B2 Ga1 Mn5 (I4/mcm) | DFT-r2SCAN | lattice constant a 5.643 Å | lattice constant c 10.88 Å | density 7.016 g/cm³ | mean distance to the nearest neighbour 2.155 Å | mean distance from Ga to its 10 nearest neighbours 2.516 Å
β-plumbic oxide (P4<sub>2</sub>/mnm), vanadium atom occupying a Pb lattice site, 1 in 8 | DFT-r2SCAN | lattice constant a 4.987 Å | lattice constant c 3.364 Å | mean distance from the doped site to its 6 nearest neighbours 1.961 Å | change in volume per atom -1.696 %
Al2 Co2 Si1 (P-3m1), Pb atom occupying an Al lattice site (Pb<sub>Al</sub>), 1 in 12 | DFT (LDA) | density of states within about 0.4 eV of the Fermi level 0.570 states/eV per atom
Au1 Mg2 Rh1 (110) surface (P4/mmm), 6.9 Å film | r²SCAN+D3(BJ)-ATM | density of states within about 0.2 eV of the Fermi level 0.408 states/eV per atom
alpha-sodium tetrahydroaluminate (101) surface, 4.5 Å film | DFT (LDA) (remark: doubtful: it includes the strain energy of another functional's geometry) | surface energy 0.3 J/m²
C2 Si1 Ta1 Ti2 (P-3m1), neutral antisite Si on the C sublattice (Si<sub>C</sub>) (next to 3 Ta and 3 Ti), 48-atom cell | MS0 | density of states within about 0.4 eV of the Fermi level 0.261 states/eV per atom
B1 C2 La1 Y1 (100) surface (I4mm), 7.5 Å film | WC (remark: doubtful: the cells may differ in a second way, such as a distortion that only some of them made, so their differences needn't come from the stated change) | work function 2.7 eV
Al3 La2 Si1 Zn4 (C222), Mg atom occupying a Zn lattice site (Mg<sub>Zn</sub>) (site 2 of 3), 1 in 12 | DFT-r2SCAN | substitution energy 0.7 eV
Au1 Mg1 Pd1 Y1 (110) surface (F-43m), 9.6 Å film | DFT-HSE06 | density of states within about 0.2 eV of the Fermi level 0.533 states/eV per atom
Y3Ru2Au (P4/mmm), (110) surface, 12.0 Å film | HISS | work function 3.5 eV
Hf2TiRh2NiAl3 (Amm2), neutral Al-on-Rh antisite, 27-atom cell | r²SCAN+SOC | density of states within about 0.4 eV of the Fermi level 0.399 states/eV per atom
Ge4 Mo1 Ti1 (C2/m), neutral Ge vacancy (V<sub>Ge</sub>) (next to 5 Ge, 3 Mo and 2 Ti), 36-atom cell | DFT (LDA) | density of states within about 0.4 eV of the Fermi level 0.517 states/eV per atom
Al4 Mg1 O7 (C2/c) | DFT-HSE06 | lattice constant a 12.35 Å | lattice constant b 8.659 Å | lattice constant c 5.265 Å
S4 Sb6 Te5 (Cm), sheet, 1 layer | DFT (LDA) (remark: doubtful: it includes the strain energy of another functional's geometry) | energy of formation -0.1 eV per atom
ordered WSe<sub>0.5</sub>Te<sub>1.5</sub> (P-3m1) | DFT-HSE06 | calculated widest gap near the Fermi level 0.877 eV | calculated gap between filled and empty levels 0.877 eV
Au1 I1 N2 Sr4 (R-3m), neutral Sr vacancy (V<sub>Sr</sub>) (site 2 of 2), 32-atom cell | BEEF-vdW | net spin moment of the cell 1.992 μB | largest spin moment on one atom 0.422 μB
Mg2BeCd3Te6 (P3m1), Sb substituting for Te (site 3 of 6), 16.7% Sb | DFT (LDA) | calculated gap between filled and empty levels 0.000 eV
Ge1 Si2 (I4<sub>1</sub>/amd) | MACE-MPA-0 (machine-learned potential) | volume 21 Å³ per atom
Ca2 Cu4 Ga3 Zn1 (P-4m2), neutral Cu vacancy (V<sub>Cu</sub>) (site 3 of 3), 30-atom cell | DFT-HSE06 | density of states within about 0.4 eV of the Fermi level 0.380 states/eV per atom
In3 N1 Sb2 (100) surface (I-4m2), 8.4 Å film | DFT (LDA) (remark: doubtful: it includes the strain energy of another functional's geometry) | surface energy 0.4 J/m²
ordered ScTe<sub>0.5</sub>Se<sub>0.5</sub> (11-20) surface (P6<sub>3</sub>/mmc), 3.9 Å film | DFT-r2SCAN | surface energy 0.6 J/m²
Fe5 Ni4 Pt4 (P-1), Mo atom occupying a Fe lattice site (Mo<sub>Fe</sub>) (next to 4 Fe, 3 Ni and 5 Pt), 1 in 10 | DFT-r2SCAN (remark: doubtful) | density of states within about 0.4 eV of the Fermi level 0.791 states/eV per atom | spin polarisation near the Fermi level -50.13 % | net spin moment of the cell 34.89 μB | largest spin moment on one atom 3.268 μB
ordered Hf<sub>0.25</sub>Zr<sub>0.25</sub>Ti<sub>0.5</sub>Si<sub>2</sub> (Pmm2), neutral Ti vacancy (V<sub>Ti</sub>) (site 1 of 2), 48-atom cell, from the pure elements | DFT-r2SCAN | defect formation energy 3.1 eV
Co3 Ni2 Pt1 (001) surface (I4<sub>1</sub>/amd), 5.3 Å film | SOGGA (remark: doubtful) | net moment 1.3 μB per atom
Li1 S2 Y1 (110) surface (I4<sub>1</sub>/amd), 9.5 Å film | DFT-r2SCAN | surface energy 1.0 J/m²
Sc5Se4S (I4/m), (100) surface, 8.5 Å film | rMS-RPBEl (remark: doubtful: it includes the strain energy of another functional's geometry) | surface energy 0.6 J/m²
PdHg (P213), (110) surface, 11.0 Å film | DFT-HSE06 | density of states within about 0.2 eV of the Fermi level 0.284 states/eV per atom
Ge2 Pt1 Ti6 (10-10) surface (P-62m), 12.4 Å film | r²SCAN+SOC (remark: doubtful: it includes the strain energy of another functional's geometry) | surface energy 2.2 J/m²
Co2 Cu5 (001) surface (C2/m), 7.6 Å film | PET-OMat-S (machine-learned potential) | surface energy 2.6 J/m²
Rh2 Ta1 (010) surface (Cmmm), 11.9 Å film | optB88-vdW | density of states within about 0.2 eV of the Fermi level 0.619 states/eV per atom
Ba1 Ge4 Pd6 (P-6m2), neutral Ge vacancy (V<sub>Ge</sub>) (10-fold site), 33-atom cell, from the pure elements | DFT-HSE06 (remark: doubtful: it includes the strain energy of another functional's geometry) | defect formation energy 1.1 eV
CsCl-type CaHg (Pm-3m), (110) surface, 7.9 Å film | DFT-r2SCAN | density of states within about 0.2 eV of the Fermi level 0.668 states/eV per atom